Simulation summary

| formula | symmetry | case | theory | remark | mean electron effective mass [electron masses] |
|---|---|---|---|---|---|
| Cs₂CdZnO₃ | Pc, #7 | (100) plane strained biaxially by +3% | DFT-PBEsol | - | 0.18 |
| HfSnO₄ | P4̄m2, #115 | under 3 GPa | DFT-PBE | - | 0.29 |
| SnF₂Br₂ | Cmmm, #65 | +2.4% (010) biaxial strain, out-of-plane dimension fixed | GLLB-SC | - | 0.49 |
| ordered SnS₁.₅Se₀.₅ | Cm, #8 | under 3 GPa | PBE+D3(BJ) | doubtful | 0.27 |
| Ge3Si3N8 | P-6 | -1% biaxial strain in the (0001) plane | LAK | - | 0.37 |
| Al8As7Sb | Pm | +1.2% uniaxial strain along [010] | TPSS | - | 0.30 |
| GeSi₂O₆ | C2, #5 | - | DFT-PBEsol | - | 0.52 |
| ZrGeO₄ | I4₁/a, #88 | - | DFT-PBEsol | - | 0.85 |